First-principles data

the gas-phase reaction Co(OAc)2 → Co(OAc) + OAc by CCSD(T)//PBE0-D3(BJ) (remark: not checked against measurements; the program warned about an electronic state) => DH_298 (bond dissociation enthalpy) 517.6 kJ mol⁻¹
gas-phase reaction Cu(tfac) → Cu + tfac, tfac: trifluoroacetylacetonato by CCSD(T)//PBE0-D3(BJ) (remark: not checked against measurements; the program warned about an electronic state) => DH_298 (bond dissociation enthalpy) 366.4 kJ mol⁻¹